Computed values

[r²SCAN on r²SCAN+rVV10 geometries] a-SiBCN (8 at.% H, Si28B24N54C8H10 supercell), reaction B-N + HF → B-F + H-N of one molecule with one B-N bond, at one 1.44 Å bond picked for a low transition state, with the attacked B bonded to 3 N, and the leaving N to 1 H, 1 B and 1 Si at angles of 116° and 118° to the bond (remark: barely checked against measurements; the glass is a bond-switching model; this glass's gap and easiest reactions may be those of defects; probably about 0.2 eV too low, to judge by coupled cluster on molecules; the highest of 2 saddles; the attacked bond doesn't fully break): TS energy (relative to the isolated molecule and bare glass) = -0.02 eV, ΔE‡ relative to the molecule's lowest minimum beside the bond = 0.52 eV
[optB88-vdW//r²SCAN+rVV10] clean (110) facet of W, reaction Hf(MeCp)2Me(OMe) → C14H19HfO* + H* (by C-H scission; Hf(MeCp)2Me(OMe) = methoxo(methyl)bis(methylcyclopentadienyl)hafnium) at a full inhibitor layer of butylphosphonic acid (bound by BuPO3H2 → PC4H10O3* + ½ H2; 5.4 per nm²), in-plane cell area 1.48 nm² (remark: not checked against measurements; from a constrained structure, not a true saddle; the inhibitors move aside, over an unknown barrier): apparent activation energy relative to the separated reactants = 7.75 eV, activation energy E_a referenced to the adsorbed state = 8.57 eV, transition-state destabilization by the inhibitor (positive if raised), inhibited minus uninhibited surface at their respective best sites = 9.99 eV